Calculated properties

Sc3GeN in Cmcm; DFT-r2SCAN; elastic constant (C11) 211 GPa; elastic constant (C12) 63.9 GPa; elastic constant (C13) 71.1 GPa; elastic constant (C22) 174 GPa; elastic constant (C23) 71.2 GPa; elastic constant (C33) 245 GPa
In₅GaI₆ in C2/m; r2SCAN+rVV10; field gradient Vzz (Ga) 0.71 ×10²¹ V/m²; field gradient's asymmetry (Ga) 0.01; quadrupole coupling size (Ga) 2.96 MHz; highest NQR line (Ga) 1.48 MHz
Pd₈Sb₂As in C2/m; DFT-r2SCAN; formation energy -0.40 eV/atom
NaOsO₄ in I4₁/a; DFT-r2SCAN; electron density of states mass 3.9 m_e; effective density of conduction states at 300 K 2e+20 per cm³; distance to the next conduction band of its spin 0.30 eV; hole mass 7.7 m_e; hole density of states mass 11 m_e; effective density of valence states at 300 K 8.9e+20 per cm³